Mn2AlB2 MAB phase (space group Cmmm, #65), substitutional chromium impurity at the aluminum site, substitution level 1/5 by PBEsol -> D(E) averaged from about 0.4 eV below to about 0.4 eV above EF 0.681 states/eV per atom, spin polarization near EF 26.54 %, total spin moment per cell 6.943 Bohr magnetons, max. atomic spin moment ms 1.809 Bohr magnetons
Sr2AuSb (space group P4/mmm, #123), neutral strontium vacancy, supercell of 32 atoms by HSE06 -> D(E) averaged from about 0.4 eV below to about 0.4 eV above EF 0.278 states/eV per atom
TiMo2Si2C5 (space group R3m, #160), neutral molybdenum vacancy (site 2 of 2), supercell of 40 atoms by HSEsol -> D(E) averaged from about 0.4 eV below to about 0.4 eV above EF 0.227 states/eV per atom
In3AlN3As (space group P3m1, #156), substitutional tin impurity at the arsenic site, substitution level 1/4 by HSE06 -> D(E) averaged from about 0.4 eV below to about 0.4 eV above EF 0.101 states/eV per atom
Pd4Ga3Ge (space group R3, #146) by HSE06 -> D(E) averaged from about 0.4 eV below to about 0.4 eV above EF 0.188 states/eV per atom
Ti2W3C2N3 (space group P3m1, #156), substitutional oxygen impurity at the carbon site (next to 6 W), substitution level 1/8 by HSE06 -> D(E) averaged from about 0.4 eV below to about 0.4 eV above EF 0.260 states/eV per atom, spin polarization near EF -19.94 %, total spin moment per cell 6.35 Bohr magnetons, max. atomic spin moment ms 0.595 Bohr magnetons
In2AlN2As (space group P3m1, #156) by PBEsol -> D(E) averaged from about 0.4 eV below to about 0.4 eV above EF 0.091 states/eV per atom
Mg2Rh5AlB2 (space group P4/mbm, #127), substitutional carbon impurity at the boron site, substitution level 1/8 by r²SCAN -> D(E) averaged from about 0.4 eV below to about 0.4 eV above EF 0.254 states/eV per atom